compound; space group; case; method; remark; result
Ba₃Cr₂S₆; I4/mmm, no. 139; -; HSE06; -; formation energy -1.68 eV/atom
Sc6YInO12; R-3; -; rVV10; -; electron effective mass 2.37 m_e
LaYRu₂Co₂B₄; C222, no. 21; +1.5% uniaxial strain along [100]; PBEsol; -; "density of states within about 0.2 eV of the Fermi level 0.275 states/eV per atom; energy relative to the unstrained cell 2.760 meV/atom; uniaxial stress, positive in tension 4.509 GPa"
BaCoIrCu; Cm; -; r2SCAN; -; volume 21.8 Å³/atom
Bi3S3O2; I4/mmm; +3% uniaxial strain along [100]; r2SCAN+D3(BJ); -; "energy relative to the unstrained cell 5.708 meV/atom; uniaxial stress, positive in tension 2.978 GPa"
Hf2InN; R-3m; -; r2SCAN; -; calculated band gap 0.00 eV
MgGeN₂; R3̄m, no. 166; -3% biaxial strain in the (10-10) plane, other dimensions held; PET-OMat-S+D3(BJ) (machine-learned potential); -; "energy relative to the unstrained cell 27.15 meV/atom; mean in-plane stress, positive in tension -17.04 GPa"
C₂HgN₂S₂; P2₁/c, no. 14; -; r2SCAN+D3(BJ); -; lowest optical phonon at the zone centre (negative if imaginary) 20.41 cm⁻¹
Cd₂SnS₃; P3̄m1, no. 164; on the lattice of Pb2SnS3; PBEsol; doubtful: the gap is so narrow that the bands may be inverted; electron effective mass 0.21 m_e
LaCu₂BiO₂S₂; P4mm, no. 99; on the lattice of LaCu2BiO2Se2; SevenNet-l3i5 (machine-learned potential); without LO-TO splitting; highest zone-center phonon 410 cm-1
RbPt2Se3; R-3m; -; r2SCAN+D3(BJ); doubtful; "mean electronic relative permittivity 8.690; long-wavelength refractive index (mean over directions) 2.948"
W2V3C5; P-6m2; -; r2SCAN; -; density of states within about 0.2 eV of the Fermi level 0.679 states/eV per atom
HgZn3SSe3; Cm; -; HSE06; -; lowest optical phonon at the zone centre (negative if imaginary) 32.94 cm⁻¹
CdSnO₃; R3c, no. 161; -; SCAN; -; hole mass (harmonic mean over directions) 2.136 m_e
YMoN₃; Ama2, no. 40; +0.75% biaxial strain in the (010) plane; r2SCAN; -; volume 14.7 Å³/atom
MgPt₄AgSb; P4/mmm, no. 123; -; r2SCAN; -; formation energy -0.45 eV/atom
ordered Ta₀.₂₅Nb₀.₇₅As₀.₂₅P₀.₇₅; Pmm2, no. 25; -; r2SCAN; -; calculated band gap 0.00 eV
ZnHfN₂; R3̄m, no. 166; -; SOGGA; -; hole mass (harmonic mean over directions) 0.482 m_e
tetragonal perovskite CsSrCl₃; -; -; PBEsol; -; formation energy -2.37 eV/atom
solid hydrogen peroxide (HO); P4₁2₁2, no. 92; at 2 GPa; HSE06+D3; -; calculated band gap 7.33 eV
CoNiFe; Imm2, no. 44; -; MACE-MPA-0 (machine-learned potential); -; volume 11.3 Å³/atom
Zn₃Ga₂O₆; R3m, no. 160; -; HSE06; -; calculated smallest direct gap 2.803 eV
SrPd2In; P63/mmc; -1% uniaxial strain along [11-20]; PBEsol; -; volume 22.9 Å³/atom
NaZnAsO₄; I4̄, no. 82; -; r2SCAN; without LO-TO splitting; highest zone-center phonon 839 cm-1
Pd4PtAg4; I4/mmm; -; LDA; -; calculated band gap 0.00 eV
Hf₂Ti₂O; P3̄m1, no. 164; -; PBEsol; without LO-TO splitting; highest zone-center phonon 458 cm-1
BaCaCu2Ag2; P-3m1; -; PBEsol; -; volume 23.0 Å³/atom
SnHgS₂; P3̄m1, no. 164; -; r2SCAN; -; electron effective mass 0.33 m_e
NbAgCo3Ni; R3m; -; BEEF-vdW; -; "density of states within about 0.4 eV of the Fermi level 1.114 states/eV per atom; spin polarisation near the Fermi level -45.59 %; largest spin moment on one atom 1.189 μB"
Mg2HgP2; P3m1; -; PBEsol; -; lowest optical phonon at the zone centre (negative if imaginary) 92.92 cm⁻¹
Pt5Pd; Cmmm; +4.5% shear strain between [001] and [100]; PBEsol; -; lowest optical phonon at the zone centre (negative if imaginary) 105.5 cm⁻¹
ordered YNi₄Sn₀.₅Ge₀.₅; Immm, no. 71; -; AM05; doubtful: it includes the strain energy of another functional's geometry; formation energy -0.44 eV/atom